Calculated properties

## tetragonal Ba$_{2}$CuAu$_{3}$Sb$_{4}$ [P-4m2]
r²SCAN+rVV10 results
Ba-5d N(E$_{F}$) per eV per Ba atom: 0.21
Cu-3d N(E$_{F}$) per eV per Cu atom: 0.14
Au-5d N(E$_{F}$) per eV per Au atom: 0.13
Sb-5s N(E$_{F}$) per eV per Sb atom: 0.034
Sb-5p N(E$_{F}$) per eV per Sb atom: 0.49

## FrMnF3 [Pm-3m]
r²SCAN+U results
Mn-site μ$_{spin}$ magnitude (incl. SOC): 4.33 μ_B

## C10H8I2N2Zn [C2/c]
r²SCAN+rVV10 results
C 2p orbital occupancy per atom: 2.8
occupied C 2p band centre relative to the VBM: -5.28 eV
I 5p orbital occupancy per atom: 5.6
occupied I 5p band centre relative to the VBM: -0.61 eV

## tetragonal HfMnPt$_{2}$ [P4/mmm]
DFT-r2SCAN results
interband contribution to ε$_{2}$ at 3 eV: 9.8
interband contribution to ε$_{2}$ at 5 eV: 13

## orthorhombic Ba$_{2}$SrBi$_{2}$ [Cmc2$_{1}$]
r²SCAN+rVV10 results
distance to the convex hull: 34 meV per atom
E$_{coh}$ per atom: 3.42 eV atom⁻¹
density: 5.73 g/cm^3
formation energy per atom including spin-orbit coupling: -1.106 eV atom⁻¹

## tetragonal CaNiRh$_{2}$C [P4/mmm]
DFT-r2SCAN results
E$_{f}$: -0.2 eV atom⁻¹

## cubic FeRh$_{7}$ [Fm-3m]
DFT-r2SCAN results
Fe-3d N(E$_{F}$) per eV per Fe atom: 0.42
Rh-4d N(E$_{F}$) per eV per Rh atom: 0.89

## orthorhombic BaMg$_{3}$Ga$_{2}$ [Immm]
DFT-r2SCAN results
reflectance at 450 nm: 65 %
reflectance at 550 nm: 64 %
reflectance at 633 nm: 60 %
reflectance at 650 nm: 60 %